DFT results

We ran DFT (r2SCAN) on chalcopyrite In0.5Ga0.5P in I-42d, #122 and found that its density is 4.48 g/cm^3, its signed distance to the hull of all other phases (positive above) is 12 meV/atom and its crystal binding energy relative to isolated atoms is 3.44 eV/atom.
When Ir3NiSi4 in Pm, #6 is calculated with DFT (r2SCAN), the E_f is -0.69 eV/atom.
We ran hybrid DFT (HSE06) on Rb6SbTe5O11F7 in P-1 and found that its computed bandgap energy is 4.90 eV.
When LaCO in C2/m, #12 is calculated with r²SCAN+rVV10, the net spin moment is 0.00 μB per atom.
We ran r²SCAN+rVV10 on RuSrSb in P4/nmm, #129 and found that its E_f is -0.57 eV/atom.
We ran r²SCAN+rVV10 on SnS2 in Fd-3m, #227 and found that its K0 is 47 GPa. In the lab, SnS2 (berndtite, P-3m1) shows a bulk modulus of 29 GPa (single crystal, isothermal, linear P-V fit to 5 GPa, static compression).
When a (1 0 1) slab of Zn4AsS2Br in I-4, #82 is calculated with DFT (r2SCAN), the surface formation energy is 0.52 J/m^2.
When Nb2O5 in C2/c, #15 is calculated with hybrid DFT (HSE06), the E_f is -2.75 eV/atom. Measurements on Nb2O5 (phase not stated) find a formation enthalpy of -1900.8 kJ/mol (298 K).
We ran r²SCAN+U on TaFeO4 in C2/m, #12 and found that its net spin moment is 0.00 μB per atom.
We ran hybrid DFT (HSE06) on HfAgF7 in P2_1, #4 and found that its computed minimum direct band gap is 2.74 eV and its computed Eg (with SOC) is 2.71 eV.
We ran DFT (PBEsol) on RhAcSi3 in I4mm, #107 and found that its atomic volume is 18.4 Å³ per atom.
When a (3 3 1) slab of Tc2TiSi in Fm-3m, #225 is calculated with DFT (r2SCAN), the surface formation energy is 2.50 J/m^2.
When Al2Ir4Nb3Sb3 in P-43m, #215 is calculated with r²SCAN+rVV10, the shear modulus is 75 GPa and the modulus of elasticity in tension is 199 GPa.
When the (0001) surface of LaNb4S8 in P63/mmc is calculated with DFT (r2SCAN), the work function φ is 2.38 eV.
When SiOS in C2 is calculated with r²SCAN+rVV10, the K0 is 18 GPa.
When CrCa16Cs15I16Br32 in Cm, #8 is calculated with r²SCAN0, the density is 3.83 g/cm^3 and the signed distance to the hull of all other phases (positive above) is 23 meV/atom.